Simulation summary

formula	system	theory	remark	lower limit of log10 of the uptake rate on Ru(0001) over that on SiOCH (150 °C)	upper limit of log10 of the uptake rate on Ru(0001) over that on SiOCH (150 °C)
clean Ru(0001) vs. SiOCH modelled as methylated a-SiO<sub>2</sub> with 2.8 Si-CH<sub>3</sub>/nm² and 1.4 OH/nm²	initial uptake of bis(ethylcyclopentadienyl)ruthenium after the inhibitor benzotriazole (100 Pa; a layer with a one-molecule gap in each cell wherever it stays), precursor gas at 10 Pa	transition-state theory on r2SCAN+rVV10 (no better than guessing on published processes)	this method missed its lab check on sticking probabilities; first steps on ideal surfaces, not a film's selectivity; one patch of a glass that a learned potential made; the limits are for a further step that takes 1 s or no time; the slab may have a lower form; this approach missed its lab check on selectivity; uptake on Ru(0001) may be too high; uptake on SiOCH may be too high	18.8	22.8